First-principles data

HISS run on lanthanum monogermanide(100) in Cmcm, 11.3 Å slab (remark: doubtful: it includes the strain energy of another functional's geometry) finished: surface energy = 1.36 J/m²
r2SCAN+SOC run on AuRu2Y3 in P4/mmm, Li_Au defect, site fraction 1/4 finished: substitution energy = 1.58 eV